Compound; Symmetry; System; Method; Remark; Result
hexagonal Al₃Hf₅N; P6₃/mcm, no. 193; Al 2p XPS peak, reference: aluminium, in space group 225; r2SCAN; -; "binding energy relative to the Fermi level 71.02 eV; core-level shift -1.68 eV; initial-state core-level shift -1.81 eV; final-state contribution to the core-level shift 0.13 eV"
CrB-type YSi; Cmcm; Si 2p core level, reference: silicon, in space group 227; r2SCAN; -; "binding energy relative to the Fermi level 98.56 eV; core-level shift -0.23 eV; initial-state core-level shift 0.15 eV; final-state contribution to the core-level shift -0.39 eV"
Ta4C3N; Pm-3m; C 1s core level; HSE06; -; binding energy relative to the Fermi level 282.84 eV
cubic BiLa; Fm3̄m, no. 225; La 3d5/2 XPS peak; HSE06; -; binding energy relative to the Fermi level 826.76 eV
tetragonal Cu₃S₂; P4̄2₁m, no. 113; S 2p XPS peak, reference: 2H-TaS2, in space group 194; r2SCAN; -; "binding energy relative to the Fermi level 161.66 eV; core-level shift 0.85 eV; initial-state core-level shift 1.09 eV; final-state contribution to the core-level shift -0.25 eV"
beta′-CuZn; -; Zn 2p XPS peak, reference: zinc, in space group 194; r2SCAN; -; "binding energy relative to the Fermi level 1021.64 eV; core-level shift -0.16 eV; initial-state core-level shift -0.22 eV; final-state contribution to the core-level shift 0.06 eV"
L12 Fe₃Ga; Pm3̄m, no. 221; Fe 2p XPS peak, reference: LaFePO, in space group 129; r2SCAN; -; "binding energy relative to the Fermi level 707.27 eV; core-level shift 0.47 eV; initial-state core-level shift 0.28 eV; final-state contribution to the core-level shift 0.19 eV"
Nb2Te3; C2/m; Te 3d core level, reference: NiTe2, in space group 164; r2SCAN; -; "binding energy relative to the Fermi level 572.49 eV; core-level shift -0.13 eV; initial-state core-level shift -0.59 eV; final-state contribution to the core-level shift 0.46 eV"
tetragonal Pd₉TaY₂; P4/mmm, no. 123; Y 3d XPS peak, reference: yttrium, in space group 194; r2SCAN; -; "binding energy relative to the Fermi level 155.84 eV; core-level shift 0.04 eV; initial-state core-level shift -0.69 eV; final-state contribution to the core-level shift 0.73 eV"
trigonal OTi₆; P3̄1c, no. 163; O 1s XPS peak; HSE06; -; binding energy relative to the Fermi level 531.41 eV
tetragonal Nb₅Si₃; I4/mcm, no. 140; Nb 3d5/2 XPS peak; HSE06; -; binding energy relative to the Fermi level 202.12 eV
Ca7Ni4Sn13; P4/m; Ca 2p core level, reference: calcium, in space group 225; r2SCAN; -; "binding energy relative to the Fermi level 345.55 eV; core-level shift -0.65 eV; initial-state core-level shift -0.93 eV; final-state contribution to the core-level shift 0.28 eV"
monoclinic GeNi; C2/m, no. 12; Ni 2p XPS peak, reference: NiAl, in space group 221; r2SCAN; -; "binding energy relative to the Fermi level 852.87 eV; core-level shift 0.07 eV; initial-state core-level shift 0.14 eV; final-state contribution to the core-level shift -0.07 eV"
hexagonal C₃GaV₄; P6₃/mmc, no. 194; Ga 2p XPS peak, reference: gallium, in space group 64; r2SCAN; -; "binding energy relative to the Fermi level 1116.37 eV; core-level shift -0.03 eV; initial-state core-level shift -0.14 eV; final-state contribution to the core-level shift 0.11 eV"
Cr2B; I4/mcm; B 1s core level, reference: ZrB2, in space group 191; r2SCAN; -; "binding energy relative to the Fermi level 187.38 eV; core-level shift -0.52 eV; initial-state core-level shift -0.31 eV; final-state contribution to the core-level shift -0.20 eV"
cubic Nb₃Rh; Pm3̄n, no. 223; Nb 3d XPS peak, reference: niobium, in space group 229; r2SCAN; -; "binding energy relative to the Fermi level 202.96 eV; core-level shift 0.66 eV; initial-state core-level shift 0.64 eV; final-state contribution to the core-level shift 0.02 eV"
hexagonal Cu₄Si₂Zr₃; P6̄2m, no. 189; Zr 3d5/2 XPS peak; HSE06; -; binding energy relative to the Fermi level 178.19 eV
cubic N₄NbTi₃; Pm3̄m, no. 221; Ti 2p XPS peak, reference: titanium, in space group 194; r2SCAN; -; "binding energy relative to the Fermi level 454.75 eV; core-level shift 0.95 eV; initial-state core-level shift 1.15 eV; final-state contribution to the core-level shift -0.20 eV"
cubic C₇V₈; P4₃32, no. 212; V 2p XPS peak, reference: vanadium, in space group 229; r2SCAN; -; "binding energy relative to the Fermi level 513.30 eV; core-level shift 1.20 eV; initial-state core-level shift 1.23 eV; final-state contribution to the core-level shift -0.03 eV"
Ni7PdSi8; P-1; Si 2p core level, reference: silicon, in space group 227; r2SCAN; -; "binding energy relative to the Fermi level 99.39 eV; core-level shift 0.60 eV; initial-state core-level shift 0.98 eV; final-state contribution to the core-level shift -0.38 eV"
Y2Pt2Sn; C2/c; Y 3d5/2 core level; HSE06; -; binding energy relative to the Fermi level 155.49 eV
tetragonal Fe₂Si₂Zr; I4/mmm, no. 139; Zr 3d XPS peak, reference: zirconium, in space group 194; r2SCAN; -; "binding energy relative to the Fermi level 179.35 eV; core-level shift 0.55 eV; initial-state core-level shift 0.40 eV; final-state contribution to the core-level shift 0.15 eV"
AlC₂Zr₃ MAX phase; -; Al 2p XPS peak, reference: aluminium, in space group 225; r2SCAN; -; "binding energy relative to the Fermi level 71.72 eV; core-level shift -0.98 eV; initial-state core-level shift -1.02 eV; final-state contribution to the core-level shift 0.03 eV"
B20 AlPt; P2₁3, no. 198; Pt 4f7/2 XPS peak; HSE06; The crystal has few states at the Fermi level, so the lifted electron may raise that level in the supercell, and the energy with it. In r2SCAN such crystals' lines lay up to 0.8 eV above those with the electron taken out; binding energy relative to the Fermi level 70.98 eV
hexagonal Al₇C₃N₃; P6₃mc, no. 186; C 1s XPS peak, reference: graphite, in space group 194; r2SCAN; -; "binding energy relative to the Fermi level 281.58 eV; core-level shift -2.82 eV; initial-state core-level shift -2.13 eV; final-state contribution to the core-level shift -0.68 eV"
L12 Pd3Sn; Pm-3m; Pd 3d core level, reference: palladium, in space group 225; r2SCAN; -; "binding energy relative to the Fermi level 335.78 eV; core-level shift 0.70 eV; initial-state core-level shift 0.02 eV; final-state contribution to the core-level shift 0.68 eV"
L12 Al₃Ti; -; Al 2p XPS peak, reference: aluminium, in space group 225; r2SCAN; -; "binding energy relative to the Fermi level 72.57 eV; core-level shift -0.13 eV; initial-state core-level shift -0.28 eV; final-state contribution to the core-level shift 0.16 eV"
hexagonal AgAlSc; P6̄m2, no. 187; Al 2p3/2 XPS peak; HSE06; -; binding energy relative to the Fermi level 72.14 eV
tetragonal BTa₂; I4/mcm, no. 140; Ta 4f7/2 XPS peak; HSE06; -; binding energy relative to the Fermi level 21.98 eV
tetragonal Al₂FeMn; P4/mmm, no. 123; Al 2p XPS peak, reference: aluminium, in space group 225; r2SCAN; -; "binding energy relative to the Fermi level 72.01 eV; core-level shift -0.69 eV; initial-state core-level shift -0.99 eV; final-state contribution to the core-level shift 0.30 eV"
Zr5Te6; P-3m1; Zr 3d core level, reference: zirconium, in space group 194; r2SCAN; -; "binding energy relative to the Fermi level 179.47 eV; core-level shift 0.67 eV; initial-state core-level shift 0.88 eV; final-state contribution to the core-level shift -0.21 eV"
ScMgPdGa; F-43m; Sc 2p3/2 core level; HSE06; -; binding energy relative to the Fermi level 398.35 eV